formula & space group & method & magnetization M [Bohr magnetons per atom] \\
\hline
CrIr3Si4 & R3 & PBEsol & 0.09 \\